intermetallic MnFe3Co, (010)-oriented film, about 8 Å thick (on the ordered crystal's own axes), with Pd for the outermost Mn by DFT (PBEsol) -> WF 5.0 eV